- Rb3As2 (space group C2/c), (110) surface, 18.9 Å film: N12 work function 1.5 eV
- C11b Ti$_{2}$Pd, (101) surface, 11.8 Å film: r²SCAN surface energy 2.2 J/m²
- Ta$_{4}$Nb$_{3}$ (space group P6/mmm): HSE12s+SOC calculated band gap 0.0 eV
- VCo$_{2}$Ga (space group Fm-3m), Ir replacing Co, 12.5% Ir: r²SCAN (remark: doubtful: the average over energy may be far from the value at the Fermi level itself, and can even change the other way) density of states within about 0.4 eV of the Fermi level 0.380 states/eV per atom, spin polarisation near the Fermi level 81.85 %
- La$_{2}$Pd$_{4}$Ge$_{3}$As (space group P4mm), neutral As on the Ge site (site 3 of 3), 30-atom cell: PBEsol density of states within about 0.4 eV of the Fermi level 0.502 states/eV per atom
- Sc$_{2}$ZrNi$_{4}$Si$_{4}$ (space group Immm): r²SCAN density of states within about 0.4 eV of the Fermi level 0.488 states/eV per atom
- Hf4S2Se5Te (space group Pm), neutral Te vacancy, 48-atom cell: PBEsol calculated gap between filled and empty levels 0.000 eV
- Si$_{8}$Ge$_{3}$Sn$_{5}$ (space group P1), Pb replacing Sn (next to 1 Ge and 3 Si), 1 in 10: PBEsol (remark: doubtful: it includes the strain energy of another functional's geometry) substitution energy 0.6 eV
- K$_{2}$Cd$_{2}$F$_{2}$Br$_{3}$Cl (space group Pm): HSE06 mean distance from Cl to its 2 nearest neighbours 2.688 Å, mean distance from Br to its 2 nearest neighbours 2.800 Å
- SrSnSe$_{3}$ (space group C2): HSE06 calculated band gap 0.0 eV
- La$_{4}$IrPdTe$_{2}$ (space group P2/m): vdW-DF2 density of states within about 0.4 eV of the Fermi level 0.657 states/eV per atom
- EuFe2Si2 (space group I4/mmm), (101) surface, 3.6 Å film: r²SCAN net moment 2.1 μB per atom
- CoTeMoO$_{6}$, two-dimensional (2D) nanosheet: HISS ionization potential 8.9 eV
- Pd$_{4}$Te (space group P-42$_{1}$c), (110) surface, 15.2 Å film: HSE06 (remark: doubtful: it includes the strain energy of another functional's geometry) surface energy 1.1 J/m²
- Si$_{3}$CGe$_{2}$ (space group P3m1): PBEsol energy of formation 0.3 eV per atom
- SmCoSi$_{3}$ (space group Fmm2): HSE06 density of states within about 0.4 eV of the Fermi level 0.346 states/eV per atom, largest spin moment on one atom 5.268 μB
- anti-ThCr2Si2-type La$_{2}$BiO$_{2}$, B replacing O, 10% B: LDA density of states within about 0.4 eV of the Fermi level 0.225 states/eV per atom
- ScCo$_{2}$NiC (space group P4/mmm), neutral Co on the Sc site, 30-atom cell, from the pure elements: PET-OMat-S (machine-learned potential) defect formation energy 2.7 eV
- TaSn$_{3}$S$_{4}$Se$_{4}$ (space group P2/m), neutral Se-site vacancy (next to 1 Sn and 2 Ta), 24-atom cell: LDA density of states within about 0.4 eV of the Fermi level 0.207 states/eV per atom
- InAl$_{3}$N$_{4}$ (space group Cmmm): GW (G₀W₀@r²SCAN) calculated widest gap near the Fermi level 4.551 eV, calculated gap between filled and empty levels 4.551 eV
- MgZr$_{2}$Pd$_{9}$ (space group P4/mmm): HISS density of states within about 0.4 eV of the Fermi level 0.220 states/eV per atom
- Te$_{2}$As$_{2}$S (space group R-3m), two-dimensional (2D) nanosheet, 3 layers: r²SCAN+rVV10 hole mass (harmonic mean over directions) 0.896 m_e
- Ca$_{2}$Pd$_{2}$AsP (space group Cm): PBEsol density of states within about 0.4 eV of the Fermi level 0.444 states/eV per atom, energy of mixing from CaPdAs and CaPdP in the P-6m2 structure 1.596 meV/atom
- Mo$_{2}$RhNi (space group Pmmm), (110) surface, 6.6 Å film: HISS (remark: doubtful: it includes the strain energy of another functional's geometry) surface energy 2.9 J/m²
- Ca$_{2}$VO$_{4}$ (space group Pbam): PET-OMat-S (machine-learned potential) lowest optical phonon at the zone centre (negative if imaginary) 82.10 cm⁻¹
- Mg$_{2}$La$_{2}$Sb$_{2}$N (space group I4/mmm), (001) surface, 8.0 Å film: PBEsol work function 2.0 eV
- CaCu$_{4}$Zn$_{4}$ (space group I4/m), (100) surface, 8.2 Å film: HSE03 calculated band gap 0.0 eV
- RbNaCuP (space group P2$_{1}$/m), neutral Cu on the Na site, 32-atom cell, from the pure elements: PET-OMat-S (machine-learned potential) defect formation energy 0.8 eV
- SrRuRhP$_{2}$ (space group I-4m2): r²SCAN density of states within about 0.4 eV of the Fermi level 0.316 states/eV per atom
- hexagonal YSi$_{2}$, Sc replacing Y, 1 in 8: LDA density of states within about 0.4 eV of the Fermi level 0.528 states/eV per atom
- Nb$_{5}$Pd$_{4}$Au (space group P4/mmm), (110) surface, 7.9 Å film: HISS density of states within about 0.2 eV of the Fermi level 0.635 states/eV per atom
- CaSiO$_{3}$-walstromite, Bi replacing Si (site 1 of 3), 1 in 6: PBEsol net spin moment of the cell 1 μB, largest spin moment on one atom 0.268 μB